{"formula": "orthorhombic Ag1 Ca3 Cu1 (001) surface", "sg": "Pmc2_1, no. 26", "xc": "r2SCAN+rVV10", "surface energy [J/m2]": 0.79}
{"formula": "MnFeCo2", "sg": "P4/mmm", "xc": "DFT (r2SCAN)", "states at Fermi level [per eV per atom]": 0.311}